## MgCa₃ (Pm-3m)
HISS results
volume per atom: 38.3 A^3/atom

## Ag₂KFrTe₂ (P-3m1)
PET-MAD-S 1.6 (machine-learned potential) results
volume per atom: 35.6 A^3/atom